First-principles data

We ran HSE on As on Ga's site near the interface of Al2O3 on As-terminated In0.5Ga0.5As(001) (5.4 Å into the In0.5Ga0.5As from interface 2, the lower As-terminated (001) face of In0.5Ga0.5As against Al2O3, at a site bonded to 4 As, Fermi level at the VBM of In0.5Ga0.5As, against grey As and α-Ga) (remark: one site in one model; a hybrid's energy for a metal is a doubtful reference; not checked against measurements) and found that its defect formation energy in charge state +2 is 1.70 eV, its defect formation energy in charge state +1 is 1.76 eV, its defect formation energy in charge state 0 is 2.07 eV and its defect formation energy in charge state -1 is 3.18 eV.